Computed values

CH3CH(CH3)OH* → CH3C(CH3)OH* + H* on Rh(111) at a MeCp precoverage of 1.9 nm⁻² (1.57 nm² cell) was studied in r2SCAN+rVV10//rev-vdW-DF2 (remark: the same calculation in rev-vdW-DF2 missed its lab check on clean surfaces' barriers; the slab's lower magnetic state isn't used; it binds differently on the clean surface; the clean surface's cell may differ in width), where its transition-state destabilization relative to the clean surface, both energies referenced to the gas (positive = less stable) equals 0.21 eV.
Within r2SCAN, the Li_i defect in CW2 (P-31m) (remark: not checked against measurements) is found to have a heat of solution of Li from bulk lithium of 2.76 eV.